Compound  Space group  Case  Theory  Result
cubic HgSb₃  Pm3̄m, No. 221  in the HgBi₃ lattice  DFT-LDA  average nearest-neighbour interatomic distance 3.411 Å; average of the 12 shortest interatomic distances from the Sb site 3.411 Å
tetragonal MnFeNi₆  P4/mmm, No. 123  (001) in-plane biaxial strain of +2%, no out-of-plane cell relaxation  DFT (PBE)  average nearest-neighbour interatomic distance 2.528 Å; shortest Ni–X distance (X in the first shell) 2.516 Å; maximum distance from Ni to its first-shell neighbors 2.567 Å
ZrW4N5  I4/m  on the lattice of ZrTi4N5  r2SCAN meta-GGA  average nearest-neighbour interatomic distance 2.073 Å; average of the 6 shortest interatomic distances from the W site 2.190 Å
cubic TiC  Fm3̄m, No. 225  in the HfC lattice  DFT (PBE)  average nearest-neighbour interatomic distance 2.323 Å; average of the 6 shortest interatomic distances from the Ti site 2.323 Å
monoclinic Y₂GeO₅  C2/c, No. 15  (001) in-plane biaxial strain of +1.6%, no out-of-plane cell relaxation  DFT (PBE)  average nearest-neighbour interatomic distance 1.945 Å; shortest Ge–X distance (X in the first shell) 1.768 Å; maximum distance from Ge to its first-shell neighbors 1.807 Å
rhombohedral Bi₃Sb  R3m, No. 160  (0001) in-plane biaxial strain of +1.5%, no out-of-plane cell relaxation  DFT (PBEsol)  average nearest-neighbour interatomic distance 3.061 Å; shortest Sb–X distance (X in the first shell) 3.035 Å; maximum distance from Sb to its first-shell neighbors 3.423 Å
monoclinic IrPt₃Si₄  Pm, No. 6  (001) in-plane biaxial strain of -2.25%, no out-of-plane cell relaxation  DFT (PBE)  average nearest-neighbour interatomic distance 2.406 Å; shortest Ir–X distance (X in the first shell) 2.397 Å; maximum distance from Ir to its first-shell neighbors 2.926 Å
cubic SbRb₃  Fm3̄m, No. 225  in the SbK₃ lattice  r2SCAN meta-GGA  average nearest-neighbour interatomic distance 3.663 Å; average of the 8 shortest interatomic distances from the Rb site 3.663 Å
orthorhombic SrPbTi₂O₆  Pmm2, No. 25  ε = +3.6% along [010], all other strain components zero  DFT (PBE)  average nearest-neighbour interatomic distance 2.004 Å; shortest Ti–X distance (X in the first shell) 1.749 Å; maximum distance from Ti to its first-shell neighbors 2.115 Å
trigonal ordered AlAs₀.₅Sb₀.₅  P3m1, No. 156  (0001) in-plane biaxial strain of -3%, no out-of-plane cell relaxation  DFT (PBEsol)  average nearest-neighbour interatomic distance 2.477 Å; shortest Sb–X distance (X in the first shell) 2.566 Å; maximum distance from Sb to its first-shell neighbors 2.630 Å
SnAs₂Se₄  -  two-dimensional crystal  rev-vdW-DF2  average nearest-neighbour interatomic distance 2.706 Å; thickness between the outermost atoms 10.36 Å; lattice parameter a 3.881 Å; average of the 6 shortest interatomic distances from the As site 2.747 Å
MgSeO4  Cmcm  on the lattice of MgSO4  DFT (PBEsol)  average nearest-neighbour interatomic distance 1.706 Å; average of the 4 shortest interatomic distances from the Se site 1.650 Å
NbMoTe₄  -  two-dimensional crystal, in-plane strain: +1%, biaxial  DFT (PBE)  average nearest-neighbour interatomic distance 2.786 Å; thickness between the outermost atoms 4.239 Å; shortest Mo–X distance (X in the first shell) 2.729 Å; maximum distance from Mo to its first-shell neighbors 2.960 Å
ilmenite-type ZnSnO₃  R3̄, No. 148  (0001) in-plane biaxial strain of +3%, no out-of-plane cell relaxation  DFT (PBEsol)  average nearest-neighbour interatomic distance 2.070 Å; shortest Zn–X distance (X in the first shell) 2.065 Å; maximum distance from Zn to its first-shell neighbors 2.386 Å
trigonal ordered Cd₀.₂₅Mg₀.₇₅S₀.₇₅Te₀.₂₅  P3m1, No. 156  (0001) in-plane biaxial strain of +2%, no out-of-plane cell relaxation  r2SCAN meta-GGA  average nearest-neighbour interatomic distance 2.533 Å; shortest S–X distance (X in the first shell) 2.464 Å; maximum distance from S to its first-shell neighbors 2.590 Å
tetragonal BaSnO₂  P4mm, No. 99  (001) in-plane biaxial strain of -2.25%, no out-of-plane cell relaxation  DFT (PBE)  average nearest-neighbour interatomic distance 2.311 Å; shortest Sn–X distance (X in the first shell) 2.206 Å; maximum distance from Sn to its first-shell neighbors 2.206 Å
trigonal Sc₂GaN₃  P3m1, No. 156  in the In₂GaN₃ lattice  DFT (PBEsol)  average nearest-neighbour interatomic distance 2.057 Å; average of the 4 shortest interatomic distances from the Sc site 2.114 Å
tetragonal FeCo₂Cu  P4/mmm, No. 123  in the FeCo₂Pd lattice  DFT (PBEsol)  average nearest-neighbour interatomic distance 2.559 Å; average of the 12 shortest interatomic distances from the Cu site 2.562 Å
monoclinic ZnTiO₃  C2/m, No. 12  in the ZnSnO₃ lattice  PBE+D3(BJ)  average nearest-neighbour interatomic distance 1.926 Å; average of the 6 shortest interatomic distances from the Ti site 2.020 Å
orthorhombic NbMo₃S₈  Imm2, No. 44  (001) in-plane biaxial strain of +1%, no out-of-plane cell relaxation  PBE+D3(BJ)  average nearest-neighbour interatomic distance 2.410 Å; shortest Nb–X distance (X in the first shell) 2.439 Å; maximum distance from Nb to its first-shell neighbors 2.445 Å
cubic SrTiO3  Pm-3m  +2% biaxial strain in the (001) plane, other dimensions held  DFT (PBE)  average nearest-neighbour interatomic distance 2.155 Å; shortest Sr–X distance (X in the first shell) 2.815 Å; maximum distance from Sr to its first-shell neighbors 2.843 Å
orthorhombic TiO₂  Pca2₁, No. 29  in the HfO₂ lattice  DFT (PBEsol)  average nearest-neighbour interatomic distance 1.908 Å; average of the 7 shortest interatomic distances from the Ti site 2.145 Å
Ge3TiO8  Cmmm  on the lattice of Hf3TiO8  DFT (PBE)  average nearest-neighbour interatomic distance 2.174 Å; average of the 8 shortest interatomic distances from the Ge site 2.180 Å
PtSTe  -  sheet  DFT (PBEsol)  average nearest-neighbour interatomic distance 2.512 Å; thickness between the outermost atoms 3.075 Å; lattice parameter a 3.545 Å; average of the 6 shortest interatomic distances from the Pt site 2.570 Å
Y4AgHg2In  R-3m  +2.25% shear strain between [0001] and [11-20]  r2SCAN meta-GGA  average nearest-neighbour interatomic distance 3.146 Å; shortest Ag–X distance (X in the first shell) 3.144 Å; maximum distance from Ag to its first-shell neighbors 3.205 Å
HfPtSe₃Te  -  two-dimensional crystal, in-plane strain: +0.8%, biaxial  DFT (PBEsol)  average nearest-neighbour interatomic distance 2.574 Å; thickness between the outermost atoms 3.704 Å; shortest Se–X distance (X in the first shell) 2.517 Å; maximum distance from Se to its first-shell neighbors 2.736 Å
P2Se5  Fdd2  +2.4% biaxial strain in the (100) plane, other dimensions held  DFT (PBEsol)  average nearest-neighbour interatomic distance 2.169 Å; shortest Se–X distance (X in the first shell) 2.071 Å; maximum distance from Se to its first-shell neighbors 2.350 Å
PtCu5  P2/m  on the lattice of PtNi5  DFT (PBE)  average nearest-neighbour interatomic distance 2.506 Å; average of the 12 shortest interatomic distances from the Cu site 2.556 Å
BiSbSe₃  -  two-dimensional crystal  DFT (PBEsol)  average nearest-neighbour interatomic distance 2.800 Å; thickness between the outermost atoms 6.927 Å; lattice parameter a 4.046 Å; b lattice parameter 7.033 Å; mean distance between the Se site and its first-shell neighbors 2.914 Å
orthorhombic CoPt₃Si₈  Cmmm, No. 65  ε = +3% along [001], all other strain components zero  DFT (PBE)  average nearest-neighbour interatomic distance 2.417 Å; shortest Si–X distance (X in the first shell) 2.346 Å; maximum distance from Si to its first-shell neighbors 3.009 Å
orthorhombic H₂HgSnO₄  Pmc2₁, No. 26  (001) in-plane biaxial strain of +2%, no out-of-plane cell relaxation  r2SCAN meta-GGA  average nearest-neighbour interatomic distance 1.460 Å; shortest Hg–X distance (X in the first shell) 2.281 Å; maximum distance from Hg to its first-shell neighbors 2.664 Å
rhombohedral CsGeCl₃  -  in the CsGeBr₃ lattice  DFT (PBEsol)  average nearest-neighbour interatomic distance 2.685 Å; average of the 2 shortest interatomic distances from the Cl site 2.746 Å